formula	symmetry	case	functional	remark	result
hexagonal CaVB4	P6/mmm	-	PET-MAD-S 1.6 (machine-learned potential)	-	formation enthalpy -0.54 eV/atom
Ca3ZrPd4	P4/mmm	-	r²SCAN	-	V/N 21.0 Å³/atom
hexagonal CuAuO2	P6_3/mmc	(10-10) surface plane, film 5.2 angstroms in thickness	HSE	-	density of states within about 0.2 eV of the Fermi energy 0.166 states/eV per atom; spin polarization near the Fermi level 34.23 %; max. atomic spin moment ms 0.473 Bohr magnetons
monoclinic Sr3RhC3P2N	Pm	-	r2SCAN+rVV10	-	V/N 21.1 Å³/atom
monoclinic Pb3Sn2S3Se2	Cm	point defect V_Se^{×} (next to 6 Pb), 30-atom cell, chemical potentials of the pure elements	r²SCAN	-	ΔEf 2.17 eV
OsAl	-	(110)-cut slab, slab thickness of about 11 Å	PBEsol+SOC	-	calculated bandgap energy 0.00 eV
hexagonal HfMoSi	P-62m	(10-10) surface plane, film 18.2 angstroms in thickness	TASK	-	density of states within about 0.2 eV of the Fermi energy 0.753 states/eV per atom
Cd2Hg3Zn2Te7	Cm	Se substituting for Te (site 3 of 7), 1 in 21	revPBE0	-	calculated largest Eg near the Fermi energy 1.181 eV; calculated occupied-unoccupied gap 1.181 eV
1T-vanadium(IV) sulfide	P-3m1	point defect Fe_V, 11.1% Fe substitution	r2SCAN-L	doubtful	density of states within about 0.4 eV of the Fermi energy 0.402 states/eV per atom; spin polarization near the Fermi level 61.30 %; total spin moment ms of the cell 5.998 Bohr magnetons; max. atomic spin moment ms 1.148 Bohr magnetons
trigonal Sc3GaAl2N6	P-3m1	point defect V_Sc^{×} (site 2 of 2), 48 atoms per supercell	HLE17	doubtful: the moment doesn't fit the electron count, so bands are partly filled on this k-mesh	total spin moment ms of the cell 2.845 Bohr magnetons; max. atomic spin moment ms 0.287 Bohr magnetons
hexagonal Sc3Pt2Sn3	P-62m	-	HISS	-	calculated bandgap energy 0.00 eV
tetragonal Mg2ScCu	P4mm	-	LDA	-	density of states within about 0.4 eV of the Fermi energy 0.694 states/eV per atom
monoclinic MgMn2Pd5	C2/m	point defect Cd_Pd (next to 2 Mg, 4 Mn and 6 Pd), sublattice concentration 1/20	LDA	-	density of states within about 0.4 eV of the Fermi energy 0.501 states/eV per atom; spin polarization near the Fermi level 0.29 %; total spin moment ms of the cell 0.276 Bohr magnetons; max. atomic spin moment ms 3.583 Bohr magnetons
cubic Mo6PtGa	Pm-3	point defect V_Ga^{×}, 32 atoms per supercell	r²SCAN	-	average outward relaxation of the first-neighbor shell around the defect -0.037 Å; maximum host-atom displacement Δr_max 0.037 Å
RhCu3	I4/mmm	-	PET-OMat-S (machine-learned potential)	-	V/N 12.5 Å³/atom
Pt5Ag6	-	(100) film, about 9 Å thick ({211} on the underlying cubic axes)	HSE03	doubtful	work function Φ 5.24 eV
Pd3Cu2	P4/mmm	(101) surface, 10.8 Å film	SevenNet-0 (machine-learned potential)	-	surface energy σ 1.52 J m-2
monoclinic AuCoS2	P2/c	point defect Au_S^{×}, 32-atom cell, chemical potentials of the pure elements	HSE	doubtful: it includes the strain energy of another functional's geometry	ΔEf 2.81 eV
orthorhombic PdPtF8	Imm2	-	rSCAN	doubtful: it includes the strain energy of another functional's geometry	excess enthalpy over a mechanical mixture of I41md PdF4 and I41md PtF4 -6.440 meV per atom
orthorhombic HfTaW2Si2	Fmm2	(110) surface plane, film 6.5 angstroms in thickness	HISS	-	calculated bandgap energy 0.00 eV
H6Cu3NiO6Cl2	R-3m	neutral Ar interstitial, 36-atom cell	GGA-PBEsol	-	max. atomic spin moment ms 1.549 Bohr magnetons
rhombohedral Sc2BiSe	R3m	point defect V_Sc^{×} (site 2 of 2), 28-atom cell, chemical potentials of the pure elements	PET-OMat-S (machine-learned potential)	-	ΔEf 1.53 eV
monoclinic HfVSe3Te	Cm	-	r2SCAN+D3(BJ)	-	density of states within about 0.2 eV of the Fermi energy 0.388 states/eV per atom; spin polarization near the Fermi level 61.22 %; max. atomic spin moment ms 1.628 Bohr magnetons
Ga3Al2As3Sb2	Cm	-	r2SCAN+rVV10	-	calculated bandgap energy 1.12 eV
trigonal Al4P2AsSb	P3m1	(11-20) surface plane, film 4.0 angstroms in thickness	PBEsol+D3(BJ)	-	CBM depth below vacuum 3.80 eV
V4InGaC2	P-6m2	-	GGA-PBEsol	-	V/N 12.3 Å³/atom
orthorhombic YPdAs	Pnma	-	vdW-DF-cx	doubtful: it includes the strain energy of another functional's geometry	formation enthalpy -1.24 eV/atom
monoclinic YHOSe	P2_1/m	-	r²SCAN	-	formation enthalpy -2.20 eV/atom
chalcopyrite AgGaS2	I-42d	Bi substituting for Ag, 25% Bi	LDA	doubtful: the moment doesn't fit the electron count, so bands are partly filled on this k-mesh	total spin moment ms of the cell 0.512 Bohr magnetons; max. atomic spin moment ms 0.356 Bohr magnetons
CsRb3Pd2Se4	Cm	-	GGA-PBEsol	-	V/N 29.3 Å³/atom
monoclinic calcium metavanadate	C2/m	point defect C_O (site 3 of 3), sublattice concentration 1/18	MVS	-	total spin moment ms of the cell 1.975 Bohr magnetons
monoclinic Mg2HfO4	C2/m	-	HISS+SOC	-	calculated bandgap energy 6.34 eV